Calculated properties

crystal  space group  system  method  remark  result
rhombohedral ordered In0.2Ga0.8P0.8As0.2  R3m  -  GGA-PBEsol  -  bulk modulus B 77 GPa
orthorhombic S4SbSc8Ta  Amm2  -  GGA-PBEsol  -  density of states within about 0.4 eV of the Fermi energy 0.752 states/eV per atom; highest Γ-point phonon frequency of the simulation cell 363.9 1/cm
trigonal Hf2O9Pb3Sn  P3m1  Au-on-Pb substitution (site 3 of 3), 1 out of 9  DFT-LDA  -  total spin magnetic moment of the cell 1 μ_B; largest atomic spin magnetic moment 0.399 μ_B
rhombohedral MoTa6  R-3m  Zr-on-Ta substitution (next to 3 Mo and 11 Ta), 1 out of 24  rev-vdW-DF2  doubtful: it includes the strain energy of another functional's geometry  substitution energy E_sub 0.43 eV
Ru2Ir9Co  P4/mmm  Ga substituting for Co, 1 in 4  GGA-PBEsol  doubtful  total spin magnetic moment of the cell 1.861 μ_B; largest atomic spin magnetic moment 1.184 μ_B
AuBiTe  P213  -  GGA-PBEsol  -  atomic volume 27.1 A^3/atom
triclinic AsIn2N  P1  neutral In vacancy (site 6 of 6), supercell size: 24 atoms  r²SCAN  doubtful: the result may have an error that comes from the set-up or the analysis  average nearest-neighbor outward relaxation at the defect site 0.423 angstrom
CaCo6Sb4  P-6m2  neutral Co vacancy (11-fold site), 33-atom cell  vdW-DF-cx  -  density of states within about 0.4 eV of the Fermi energy 0.962 states/eV per atom; spin polarization near the Fermi level -14.98 %; total spin magnetic moment of the cell 4.47 μ_B; largest atomic spin magnetic moment 0.654 μ_B
rhombohedral Au2PtSn3  R-3c  Ge-on-Sn substitution, 1 out of 12  r2SCAN+SOC  doubtful: it includes the strain energy of another functional's geometry  substitution energy E_sub 0.55 eV
rhombohedral CoNi4Pt2  R3m  (11-20) surface plane, 5.2 Å thick  r²SCAN  -  surface formation energy 2.11 J/m^2
Ba5Zn4Cd2  Amm2  -  HSE  doubtful: it includes the strain energy of another functional's geometry  energy of mixing ΔE_mix (reference states: Ba5Zn6 and Ba5Cd6, both in space group P-6m2) -5.522 meV per atom
rhombohedral InNTi2  R3m  neutral In vacancy, supercell size: 28 atoms  HSE  -  density of states within about 0.4 eV of the Fermi energy 0.454 states/eV per atom
CaCu4P2  R-3m  -  r²SCAN  -  a-axis lattice constant 3.994 angstrom; unit-cell parameter c 22.37 angstrom
orthorhombic NbTi3  Amm2  (010) surface plane, 6.3 Å thick  r²SCAN  -  surface formation energy 2.01 J/m^2
tetragonal Ga3NbZr4  I4/mcm  -  vdW-DF3-opt2  -  density of states within about 0.4 eV of the Fermi energy 0.987 states/eV per atom
Ca3Mg2Al7  C2/m  (100) surface, 13.8 Å film  MS-B86bl  -  theoretical Eg 0.00 eV